First-principles data

crystal	symmetry	theory	result
triclinic LaCoN3	P-1	r2SCAN	average Bader charge of La 1.92 e; average Bader charge of Co 0.64 e; average Bader charge of N -0.86 e
TaGa	Cmcm	r2SCAN	average Bader charge of Ta 0.85 e; average Bader charge of Ga -0.85 e
monoclinic Fe2Pd4Au3	C2/m	r2SCAN	average Bader charge of Fe 0.79 e; average Bader charge of Pd -0.18 e; average Bader charge of Au -0.29 e
triclinic Tl2Mn2Br7	P-1	r2SCAN+U+rVV10	average Bader charge of Tl 0.80 e; average Bader charge of Mn 1.34 e; average Bader charge of Br -0.61 e
NbVAl	Pnma	r2SCAN	average Bader charge of Nb 0.08 e; average Bader charge of V 0.20 e; average Bader charge of Al -0.28 e
Ca3GaP	Pnma	r2SCAN+rVV10	average Bader charge of Ca 1.35 e; average Bader charge of Ga -1.89 e; average Bader charge of P -2.15 e
Ti2V2W3	R-3m	r2SCAN	average Bader charge of Ti 1.16 e; average Bader charge of V 0.48 e; average Bader charge of W -1.09 e
monoclinic Re2PCl13	P21/m	r2SCAN+rVV10	average Bader charge of Re 1.73 e; average Bader charge of P 2.97 e; average Bader charge of Cl -0.50 e
tetragonal Ni2CuAuN	P4/mmm	r2SCAN	average Bader charge of Ni 0.56 e; average Bader charge of Cu 0.62 e; average Bader charge of Au -0.52 e; average Bader charge of N -1.22 e
monoclinic Cu2SbSe3	C2/m	r2SCAN+rVV10	average Bader charge of Cu 0.41 e; average Bader charge of Sb 0.99 e; average Bader charge of Se -0.60 e
rhombohedral Ca4Pt3	R-3m	r2SCAN	average Bader charge of Ca 1.33 e; average Bader charge of Pt -1.78 e
monoclinic SrSnSi	C2/m	r2SCAN	average Bader charge of Sr 1.36 e; average Bader charge of Sn -0.49 e; average Bader charge of Si -0.87 e
Zr3Pd	Pm-3n	r2SCAN	average Bader charge of Zr 0.71 e; average Bader charge of Pd -2.12 e
monoclinic BiSb9	Cm	r2SCAN+rVV10	average Bader charge of Bi 0.19 e; average Bader charge of Sb -0.02 e
monoclinic C15H22N2	P21	r2SCAN+rVV10	average Bader charge of C 0.13 e; average Bader charge of H 0.02 e; average Bader charge of N -1.19 e
tetragonal Co2GaGe	P4/mmm	r2SCAN	average Bader charge of Co -0.22 e; average Bader charge of Ga 0.33 e; average Bader charge of Ge 0.12 e
SrFeSn(PO4)3	R-3	r2SCAN+U	average Bader charge of Sr 1.73 e; average Bader charge of Fe 2.09 e; average Bader charge of Sn 2.77 e; average Bader charge of P 3.90 e; average Bader charge of O -1.52 e
Gd2RhAl3	P63/mmc	r2SCAN	average Bader charge of Gd 1.24 e; average Bader charge of Rh -2.96 e; average Bader charge of Al 0.16 e
V3WTe7Se	R3m	r2SCAN+rVV10	average Bader charge of V 1.16 e; average Bader charge of W 0.73 e; average Bader charge of Te -0.49 e; average Bader charge of Se -0.78 e
tetragonal RaPb2AtF5	P4/nmm	r2SCAN	average Bader charge of Ra 1.78 e; average Bader charge of Pb 1.46 e; average Bader charge of At -0.61 e; average Bader charge of F -0.82 e
orthorhombic Ni3Zn2Al8	Cmmm	r2SCAN	average Bader charge of Ni -2.57 e; average Bader charge of Zn -2.32 e; average Bader charge of Al 1.54 e
monoclinic BaAcInS4	P21/m	r2SCAN+rVV10	average Bader charge of Ba 1.53 e; average Bader charge of In 1.23 e; average Bader charge of Ac 2.09 e; average Bader charge of S -1.21 e
monoclinic AcRhF7	P21	r2SCAN	average Bader charge of Rh 2.08 e; average Bader charge of Ac 2.55 e; average Bader charge of F -0.66 e
tetragonal Ir4Ga8B	I41/acd	r2SCAN	average Bader charge of Ir -1.18 e; average Bader charge of Ga 0.57 e; average Bader charge of B 0.17 e
cubic NbRuRhZn	F-43m	r2SCAN	average Bader charge of Nb 1.39 e; average Bader charge of Ru -0.76 e; average Bader charge of Rh -0.89 e; average Bader charge of Zn 0.26 e
tetragonal YZrMn4Ge4	P4/mmm	r2SCAN	average Bader charge of Y 1.69 e; average Bader charge of Zr 1.52 e; average Bader charge of Mn 0.40 e; average Bader charge of Ge -1.20 e
orthorhombic HgZnS2	Pmn21	r2SCAN	average Bader charge of Hg 0.60 e; average Bader charge of Zn 0.97 e; average Bader charge of S -0.78 e
NdCrOSe2	C2/m	r2SCAN	average Bader charge of Nd 2.05 e; average Bader charge of Cr 1.36 e; average Bader charge of O -1.36 e; average Bader charge of Se -1.03 e
B2 RhAl	-	r2SCAN	average Bader charge of Rh -2.09 e; average Bader charge of Al 2.09 e
triclinic TiVO4	P1	r2SCAN+U	average Bader charge of Ti 2.41 e; average Bader charge of V 2.23 e; average Bader charge of O -1.16 e
tetragonal TiIr5Al4	P4/mmm	r2SCAN	average Bader charge of Ti 1.57 e; average Bader charge of Ir -2.14 e; average Bader charge of Al 2.28 e
cubic Ba2PdPoO6	Fm-3m	r2SCAN	average Bader charge of Ba 1.60 e; average Bader charge of Pd 1.43 e; average Bader charge of Po 2.53 e; average Bader charge of O -1.19 e